First-principles data

* bare WC(0001), ending in W, surface W atom (bonded to 6 C; 2.8 Å below the surface's top heavy atom; one of 12 alike): r²SCAN ΔSCF on r²SCAN+rVV10 geometries (remark: its lab check passed, but had no case like this; the slab is probably too thin, so it may be 0.4 eV off; its calibration, in a metal, may not carry over) core-level W 4f7/2 binding energy (from the Fermi level, calibrated to one measured line) 31.75 eV
* the first transition state in the aqueous oxidation of the Ge-Si bond of GeF3-SiH3 (a cluster model of SiGe) by peracetic acid, 3 further explicit waters, etchant at 1 mol/L, multistep oxidation; at this point: Si-O forms, Ge-Si breaks and H transfer: ωB97M-V/SMD//B3LYP-D4 Ge-Si Wiberg bond order (bond to the leaving group) 0.88, intrinsic atomic orbital charge on the central Ge 1.46 e, intrinsic atomic orbital charge on the leaving Si 0.50 e
* the reaction SiHCl* → SiCl* + H* on Si-terminated tetragonal MoSi2(112): harmonic transition-state theory on optB88-vdW//rev-vdW-DF2 (remark: the same calculation in rev-vdW-DF2 missed its lab check on barriers; the surface itself rearranges; the barrier may be too low, as DFT didn't follow the whole path) log10 of the backward rate constant in s⁻¹ (300 °C, per site at unit coverages) 6.8
* single Mo atom on S-deficient freestanding monolayer 1T-ZrS2, with a closest pair of S atoms removed from the top and bottom surfaces: RPBE on r²SCAN+rVV10 geometries (remark: the same calculation in r2SCAN+rVV10 missed its lab check; may not be converged; includes a lasting relaxation of the sheet; the empty opening is metastable) energy relative to the free atom (at the transition state for passing through) -2.25 eV, energy relative to an adatom on the pristine sheet (at the transition state for passing through) 1.37 eV
* an interstitial O2 molecule in amorphous In-Ga-Zn oxide (In:Ga:Zn = 2:1:1), charge -1, as a superoxide ion, with O bonded to In at 2.34 Å, In at 2.56 Å, and O bonded to In at 2.23 Å: r2SCAN (remark: a learned potential made the glass) O-O bond length 1.333 Å, highest harmonic wavenumber of the defect's atoms, with the host held 1110 cm-1, mean Bader charge of that O -0.41 e
* amorphous In-Ga-O with In:Ga = 2:1, O atom (bonded to 1 In and 2 Ga; 3.28 Å from the defect) at an O vacancy (charge 0; the missing O was bonded to 2 In and 1 Ga; nearest metals In at 1.5 Å, In at 1.8 Å, Ga at 1.9 Å, Ga at 3.5 Å and In at 3.6 Å): r2SCAN (remark: such values missed their lab check; a learned potential made the glass) quadrupole coupling C_Q of ¹⁷O 5.51 MHz, field-gradient asymmetry η 0.06
* the reaction Zn(C2H5)2* + MoOF4* → Zn(C2H5)2F* + MoOF3* on Mo(110): harmonic transition-state theory on r²SCAN+rVV10//rev-vdW-DF2 (remark: the same calculation in rev-vdW-DF2 missed its lab check on barriers; a bond is so stretched that an adsorbate may be little more than its pieces; the barrier may be too low, as DFT didn't follow the whole path) log10 of the backward rate constant in s⁻¹ (300 °C, per site at unit coverages) 6.7
* unimolecular gas-phase decomposition of AsO(OH)2 to AsO(OH) + OH: PBE0-D3(BJ)//ωB97X-D3(BJ) (remark: not checked against measurements) bond dissociation energy at 0 K 1.63 eV
* ordered Ge0.25Si0.75 (P-4m2), N interstitial, chemically ordered alloy, growth conditions giving the lowest formation energy, Δμ(N) = -2.23 eV with respect to elemental N: r²SCAN with HSE06 band edges (remark: a lower state may be missing; not checked against measurements) formation energy with Fermi level at valence band top (charge +1) 3.25 eV, formation energy with Fermi level at valence band top (charge 0) 3.37 eV, formation energy with Fermi level at valence band top (charge -1) 4.10 eV, formation energy with Fermi level in mid gap 3.37 eV
* breakdown of CH2NH already adsorbed on nickel (111) into CH2* and NH*: harmonic transition-state theory on RPBE//rev-vdW-DF2 log10 of the forward rate constant in s⁻¹ (200 °C) 4.4, log10 of the forward rate constant in s⁻¹ (300 °C) 6.0, log10 of the forward rate constant in s⁻¹ (400 °C) 7.0, log10 of the backward rate constant in s⁻¹ (300 °C, per site at unit coverages) 1.6, log10 of the reaction probability per collision from the gas (300 °C) -8.3
* reaction Rh(C2H4)2(acac)(g) + 23/2 O3(g) → Rh(s) + 2 C2H4(g) + 5 CO2(g) + 23/2 O2(g) + 7/2 H2O(g), acac: acetylacetonate: CCSD(T) with measured sublimation enthalpies reaction enthalpy at 298 K -42.69 eV
* tetragonal (P42/nmc) Hf0.5Zr0.5O2 with In on 18.8% of the cation sites and compensating vacancies on 4.69% of the O sites, stress-free, one quasi-random Hf13Zr13In6O61 cell: r2SCAN (remark: not checked against measurements; the tetragonal cell is distorted, and is tetragonal only on average; nearer to cubic than to tetragonal) shortest edge of the pseudocubic cell 5.116 Å, middle edge of the pseudocubic cell 5.116 Å, longest edge of the pseudocubic cell 5.136 Å
* gaseous Ga(NH3)⁻, triplet, in loosely held pieces, anion of: amminegallium: r²SCAN-D4//ωB97X-D3(BJ) (remark: the singlet is spin-contaminated, so the true gap is probably about twice this) electronic energy of the singlet relative to the triplet 0.11 eV
* SiMe4 adsorbed on Si(110), with one H on each top Si atom, molecular adsorption, coverage 0.80 nm⁻²: r²SCAN+rVV10 shortest nonbonded distance from adsorbate H to surface H 2.38 Å
* YPdSi (Pmmn), crystal structure from r2SCAN, cell edges a, c, b in order of increasing length: PBEsol product ρλ of resistivity and mean free path (constant mean free path, along a) 17.6 ×10⁻¹⁶ Ω m², product ρλ of resistivity and mean free path (constant mean free path, along b) 25.6 ×10⁻¹⁶ Ω m², product ρλ of resistivity and mean free path (constant mean free path, along c) 43.3 ×10⁻¹⁶ Ω m², product ρλ of resistivity and mean free path (constant mean free path, from the conductivity's mean over directions) 25.2 ×10⁻¹⁶ Ω m²
* W(110) (clean surface), reaction [C2H5O]* + HfCp(NMe2)3 → NMe2* + [C2H5O]Hf(C5H5)(NMe2)2 (HfCp(NMe2)3 = (cyclopentadienyl)tris(dimethylamido)hafnium) at a full inhibitor layer of ethanol (bound by EtOH → C2H5O* + ½ H2; 6.7 per nm²), 1.48 nm² surface unit cell, gas-phase pressure of 10 Pa: transition-state theory on optB88-vdW//r²SCAN+rVV10 (remark: not checked against measurements; an inhibitor lifts off the surface, over an unknown barrier; from a constrained structure, not a true saddle; with estimated vibrations) log10 of the rate constant of the reaction from the adsorbed state in s⁻¹ (250 °C) -37.1
* (Sc, Ta) co-doped CaTiO3 perovskite (1 Sc and 1 Ta on Ti sites per 8 f.u.), stress-free P1 cell, most stable ordering found, pseudocubic frame with a ≤ b ≤ c, single-domain state at 0 K, strain held fixed: LDA (remark: the same calculation in r2SCAN+rVV10 missed its lab check; the cell is polar, so this may be a frozen ferroelectric's response; r2SCAN+rVV10 overestimates undoped CaTiO3's permittivity) lowest principal static permittivity 127, middle principal static permittivity 157, highest principal static permittivity 199
* α-cristobalite SiO2(101) with 4.9 single silanols per nm², etch step (*O)3Si(CF3) + H2O(g) → (*O)3Si(OH) + CHF3(g) (H2O replacing CF3), 1.63 nm² cell: r²SCAN+rVV10 zero-point correction to the activation barrier (from the adsorbed state) -0.08 eV, zero-point correction to the transition-state energy (relative to the separated reactants) 0.00 eV, zero-point correction to the adsorption energy before reaction 0.09 eV, zero-point correction to the reaction energy (from the separated reactants to the separated products) 0.12 eV
* a 5-atom Al cluster on Ru(0001), with a full layer of H in fcc hollows, lowest form found, unreacted with the surface: PBEsol (remark: the same calculation in r2SCAN+rVV10 missed its lab check; a larger cell may hold a lower, longer shape; rests on an intact structure that is metastable against reacting with the surface) binding energy per atom against isolated adatoms (positive if bound) 0.54 eV, energy to detach one atom as an isolated adatom 0.69 eV, energy per atom relative to the bulk metal 0.16 eV, binding energy per atom against free atoms (positive if bound) 3.64 eV
* CH4 on the hydroxylated (111) surface of cubic bixbyite In2O3, 3.4 bridging OH nm⁻², molecular adsorption, coverage 0.56 nm⁻²: r²SCAN+rVV10 deformation energy of the surface 0.00 eV, deformation energy of the adsorbate 0.00 eV, interaction energy of the deformed adsorbate and surface -0.29 eV, nonlocal dispersion term of the adsorption energy -0.15 eV, zero-point energy change on adsorption 0.03 eV, highest harmonic wavenumber of the adsorbate 3136 cm-1
* the gas-phase reaction AsMe2(OEt) → AsMe2 + OEt: CCSD(T)//PBE0-D3(BJ) (remark: not checked against measurements) bond dissociation enthalpy at 298 K 304.5 kJ/mol
* amorphous In-Ga-Zn oxide (In:Ga:Zn = 4:2:3), Ga atom (bonded to 4 O at 1.81 to 1.90 Å), defect-free, quenched sample 1: LAK on r²SCAN geometries (remark: such values missed their lab check; a learned potential made the glass; the sign means little, as η is near 1) quadrupole coupling C_Q of ⁷¹Ga -8.4 MHz
* amorphous Si3N4 with surface densities of 4.3 NH2 and 4.3 NH per nm², reaction N-H* + SiH3(nBu) → N-SiH2(nBu)* + H2 (SiH3(nBu) = butylsilane), 1.16 nm² surface unit cell, gas-phase pressure of 10 Pa: transition-state theory on r²SCAN+rVV10 (remark: this method missed its lab check on sticking probabilities; its edge-sharing tetrahedra may be unusually reactive; one patch of a glass that a learned potential made; the slab has a lower form) log10 of the net rate per site in s⁻¹, ignoring competing reactions (150 °C) -11.4, log10 of the net rate per site in s⁻¹, ignoring competing reactions (250 °C) -9.5, log10 of the net rate per site in s⁻¹, ignoring competing reactions (350 °C) -8.2, log10 of the net rate per site in s⁻¹, ignoring competing reactions (450 °C) -7.3
* ZnInGaO4 (R3m), Pt on In's site: r2SCAN (remark: the spin is unsure) unpaired electrons (charge +1) 0.0, unpaired electrons (charge 0) 1